Calculated properties

Q: What does PBEsol on r2SCAN+rVV10 geometries give for a shorted capacitor of wurtzite GaN (0001) between CoAl(110) electrodes (8 cation planes thick, CsCl-type CoAl strained to fit the film, abrupt single-domain model) (remark: not checked against measurements; sensitive to spin)?
A: The E⊥ in the film (normal to the film plane, negative if opposing P) is 4.1 MV/cm.

Q: What does PBE0-D3(BJ)//ωB97X-D3(BJ) give for the gas-phase silylation reaction SiCl4 + SiH2Cl2 → SiHCl2SiCl3 + HCl (remark: not checked against measurements)?
A: The enthalpy change from reactants to products at 298 K is 80.2 kJ mol⁻¹.